| Formula | Space group | Case | Theory | H − H(Cmcm) [meV atom⁻¹] |
|---|---|---|---|---|
| rubidium bisulfide | R3m | at 3 GPa | BEEF-vdW | 8.710 |